Computed values

At the r2SCAN meta-GGA level, the orthorhombic Ca4N2S(001) surface (No. 63) (a half-occupied layer of CaS termination above Ca) shows an empty surface states below conduction bottom of 1.16 eV and a tensile surface stress averaged over directions of 0.0 N/m.
According to r2SCAN meta-GGA, the (010) surface of CuAl2Si2O7F2 (Pnma) (ending in F over Al) has an empty surface states below conduction bottom of 0.11 eV and a tensile surface stress averaged over directions of -0.3 N/m.
According to r2SCAN meta-GGA, the tetragonal BaMnAsF(112) surface (No. 129) (BaAs termination above Mn2F2) has an empty surface states below conduction bottom of 0.15 eV and a tensile surface stress averaged over directions of 0.0 N/m.
According to r2SCAN meta-GGA, the trigonal Ca3Cu2Zn2As4(01-13) surface (No. 164) (Zn termination above As) has an empty surface states below conduction bottom of 0.18 eV and a tensile surface stress averaged over directions of 0.2 N/m.
According to r2SCAN meta-GGA, the (001) surface of BaSnO2 (P21/c) (ending in O over Ba2Sn2O2) has an empty surface states below conduction bottom of 0.44 eV and a tensile surface stress averaged over directions of 0.8 N/m.
According to r2SCAN meta-GGA, the sulvanite-type Cu3TaS4(100) surface (a half-occupied layer of Cu termination above 2 S) has an empty surface states below conduction bottom of 0.38 eV and a tensile surface stress averaged over directions of -0.1 N/m.
According to r2SCAN meta-GGA, the (10-12) surface of Cu3PO4 (P-3m1) (ending in 2 O (out of Cu2O2) over Cu, P, half a plane of O, 2 Cu (out of Cu2O2) and O) has an empty surface states below conduction bottom of 0.17 eV and a tensile surface stress averaged over directions of 1.5 N/m.
At the r2SCAN meta-GGA level, the cubic Li2AgSb(110) surface (No. 216) (Li2AgSb termination above Li2AgSb) shows an empty surface states below conduction bottom of 0.13 eV and a tensile surface stress averaged over directions of 0.3 N/m.
At the r2SCAN meta-GGA level, the (100) surface of WO3 (Pbcm) (ending in half a plane of O over W) shows an empty surface states below conduction bottom of 0.25 eV and a tensile surface stress averaged over directions of 2.9 N/m.
At the r2SCAN meta-GGA level, the anticotunnite Li2O(001) surface (Li termination above O) shows an empty surface states below conduction bottom of 3.54 eV and a tensile surface stress averaged over directions of -0.6 N/m.
According to r2SCAN meta-GGA, the orthorhombic Ca2Si(100) surface (Ca termination above Ca) has an empty surface states below conduction bottom of 0.18 eV and a tensile surface stress averaged over directions of 0.5 N/m.
According to r2SCAN+rVV10, the (100) surface of C10H18Cu2N4O10 (P-1) (ending in H (out of CuH2C) over H (out of HO2), N (out of NH), H (out of NH), 2 O (out of HO2), CuHC (out of CuH2C) and H) has an empty surface states below conduction bottom of 0.34 eV and a tensile surface stress averaged over directions of 0.5 N/m.